First-principles data

[r2SCAN+U] FeAs2O7 [C2, No. 5]: average QTAIM atomic volume of Fe = 6.9 Å3, average QTAIM atomic volume of As = 7.4 Å3, average QTAIM atomic volume of O = 14.4 Å3
[r2SCAN] TlLaSe2O6 [C2/c, No. 15]: average QTAIM atomic volume of Tl = 30.5 Å3, average QTAIM atomic volume of La = 18.2 Å3, average QTAIM atomic volume of Se = 15.6 Å3, average QTAIM atomic volume of O = 16.2 Å3
[r2SCAN] Ni5FeAs [P4/mmm, No. 123]: average QTAIM atomic volume of Fe = 10.3 Å3, average QTAIM atomic volume of Ni = 11.5 Å3, average QTAIM atomic volume of As = 15.4 Å3
[r2SCAN+U] Pu3BaK2O12 [P-1, No. 2]: average QTAIM atomic volume of K = 22.4 Å3, average QTAIM atomic volume of Ba = 23.1 Å3, average QTAIM atomic volume of Pu = 13.5 Å3, average QTAIM atomic volume of O = 16.6 Å3
[r2SCAN] Li2Sr8B22O43H2 [P-1, No. 2]: average QTAIM atomic volume of Li = 2.9 Å3, average QTAIM atomic volume of Sr = 16.8 Å3, average QTAIM atomic volume of H = 3.4 Å3, average QTAIM atomic volume of B = 1.3 Å3, average QTAIM atomic volume of O = 14.4 Å3
[r2SCAN+U] TiCs2F5 [Pmmm, No. 47]: average QTAIM atomic volume of Cs = 34.8 Å3, average QTAIM atomic volume of Ti = 7.9 Å3, average QTAIM atomic volume of F = 16.0 Å3
[r2SCAN] In2Cu [Fm-3m, No. 225]: average QTAIM atomic volume of Cu = 16.7 Å3, average QTAIM atomic volume of In = 22.8 Å3
[r2SCAN] Ti4CSb [C2/c]: average QTAIM atomic volume of Ti = 13.0 Å3, average QTAIM atomic volume of C = 14.6 Å3, average QTAIM atomic volume of Sb = 28.4 Å3
[r2SCAN] In2Cu2TeS3 [C2, No. 5]: average QTAIM atomic volume of Cu = 15.0 Å3, average QTAIM atomic volume of In = 20.2 Å3, average QTAIM atomic volume of Te = 36.6 Å3, average QTAIM atomic volume of S = 26.4 Å3
[r2SCAN+rVV10] Sr3BiP [Pnma]: average QTAIM atomic volume of Sr = 23.2 Å3, average QTAIM atomic volume of Bi = 69.9 Å3, average QTAIM atomic volume of P = 44.6 Å3
[r2SCAN] AgMg2Ba2 [C2/c, No. 15]: average QTAIM atomic volume of Ba = 35.8 Å3, average QTAIM atomic volume of Mg = 27.4 Å3, average QTAIM atomic volume of Ag = 50.7 Å3
[r2SCAN] ZnPd12Cr3 [P4/mmm, No. 123]: average QTAIM atomic volume of Cr = 10.6 Å3, average QTAIM atomic volume of Pd = 16.0 Å3, average QTAIM atomic volume of Zn = 11.3 Å3